First-principles data

Calculations on the (Ti_Al + Y_Al) complex in wurtzite AlN (charge 0, spin 1/2, about Cs symmetry, nucleus: Al with 4 N at 1.88 to 1.92 Å, 2.99 Å from the atom with the most spin) with HSE06 (remark: the isotropic part lacks core polarization) yield a principal ²⁷Al hyperfine value (smallest in size) of 19.6 MHz, a principal ²⁷Al hyperfine value (middle in size) of 20.6 MHz and a principal ²⁷Al hyperfine value (largest in size) of 22.6 MHz.
With HSE06, we obtain for the (F_O + Mg_Al) complex in sapphire (Al2O3) (charge -1, spin 1/2, about C1 symmetry, nucleus: Al with 5 O at 1.83 to 2.00 Å, 2.69 Å from the atom with the most spin) (remark: this charge is never the stable one; the isotropic part lacks core polarization) a principal ²⁷Al hyperfine value (smallest in size) of 198 MHz, a principal ²⁷Al hyperfine value (middle in size) of 198 MHz and a principal ²⁷Al hyperfine value (largest in size) of 229 MHz.